First-principles data

compound, symmetry, theory, formation energy [eV per atom]
La2BrClF4, "R3m, No. 160", r²SCAN+D3, -3.89
YAgTe2, "Pnma, No. 62", r²SCAN, -1.09
LaRh3Si2, "Imma, No. 74", r²SCAN+rVV10, -1.12
CsInO2, P63/mmc, r²SCAN+rVV10, -1.73
HfBe, "Pm-3m, No. 221", r²SCAN+rVV10, -0.11
Hf5Sn3H8, "P4/mmm, No. 123", r²SCAN, -0.42
SnOBr2, "C2/m, No. 12", r²SCAN+rVV10, -1.11
Ac2BiTe, "R-3m, No. 166", r²SCAN, -1.56
Na2SiTeO6, P-1, GGA-PBE, -1.75
Ba3Lu2O5Se, "P4/mmm, No. 123", r²SCAN, -3.22
SrMgHfO4, Pmc21, r²SCAN, -3.33
SiOS, "P2_12_12_1, No. 19", r²SCAN+rVV10, -1.82